{"compound": "Cd5ZnP2BiAs", "space_group": "Amm2, No. 38", "system": "(001)-plane biaxial strain: +1.5%", "method": "DFT (PBE)", "density of states within about 0.2 eV of the Fermi level [states/eV per atom]": 0.104}
{"compound": "Ag2Ga2SeS3", "space_group": "Cm, No. 8", "system": "P1 ordering, 67% unlike pairs", "method": "MACE-MPA-0 (machine-learned potential)", "volume [Å³ per atom]": 23.0}
{"compound": "SnGeO4", "space_group": "P-421m, No. 113", "method": "DFT (PBEsol)", "volume [Å³ per atom]": 10.8}
{"compound": "PtNi4Si5", "space_group": "P4/mmm, No. 123", "method": "DFT (PBEsol)", "remark": "without LO-TO splitting", "highest zone-center phonon [cm⁻¹]": 365}
{"compound": "GaAl6N7", "space_group": "R3m", "system": "+3% biaxial strain in the (0001) plane", "method": "DFT (PBEsol)", "volume [Å³ per atom]": 11.1}
{"compound": "W3MoSe6Te2", "space_group": "Pmm2", "method": "PBE+D3(BJ)", "bulk modulus [GPa]": 55}
{"compound": "In3GaS6", "space_group": "R3, No. 146", "system": "(0001)-plane biaxial strain: +3%", "method": "HSEsol", "calculated smallest direct gap [eV]": 1.143}
{"compound": "GeBiSbTe4", "system": "two-dimensional structure", "method": "r2SCAN meta-GGA", "remark": "doubtful", "electron affinity [eV]": 4.65}
{"compound": "alpha-quartz SiO2", "space_group": "P3121, No. 152", "system": "(0001) biaxial strain, ε_∥ = +2.4%, ε_⊥ = 0", "method": "DFT (PBEsol)", "mean distance to the nearest neighbour [Å]": 1.622, "shortest distance from O to its first shell of neighbours [Å]": 1.622, "longest distance from O to its first shell of neighbours [Å]": 1.624}
{"compound": "MgZnO2", "space_group": "P-6m2", "system": "-1.5% biaxial strain in the (10-10) plane", "method": "DFT (PBEsol)", "static dielectric constant": 9.8}
{"compound": "CoNiAl2", "space_group": "Cmmm", "system": "+1% biaxial strain in the (001) plane", "method": "rSCAN", "calculated band gap [eV]": 0.00}
{"compound": "β-GaN", "method": "DFT-LDA", "formation energy [eV per atom]": -0.80, "experiment": "GaN (P63mc): formation enthalpy -37.7 kcal/mol (standard heat of formation extracted from N2 equilibrium pressure curve, equilibrium N2 pressure)"}
{"compound": "TiNbGeSi3", "space_group": "C2, No. 5", "system": "[100] axis strained by +1%, remaining dimensions unchanged", "method": "DFT (PBE)", "density of states at the Fermi level [states/eV per atom]": 0.252}
{"compound": "ScAl3N4", "space_group": "P3m1, No. 156", "method": "TPSS", "electron effective mass [electron masses]": 0.97}
{"compound": "YPbPS", "space_group": "P4/mmm, No. 123", "system": "(001)-plane biaxial strain: -3%", "method": "DFT (PBE)", "remark": "without LO-TO splitting", "highest zone-center phonon [cm⁻¹]": 245}
{"compound": "PbSc2TiO6", "space_group": "R32, No. 155", "method": "DFT (PBE)", "formation energy [eV per atom]": -2.69}